DFT results

[r2SCAN] Ba3Pd8Ag in R3m: R at λ = 450 nm = 45 %, R at λ = 550 nm = 49 %, R at λ = 633 nm = 47 %, R at λ = 650 nm = 48 %